{"compound": "ordered WS1.25Se0.75", "space_group": "#1", "method": "PET-OMat-S+D3(BJ) (machine-learned potential)", "relative energy vs. the Cm ordering with 45% heteroatomic pairs [meV atom⁻¹]": -2.879}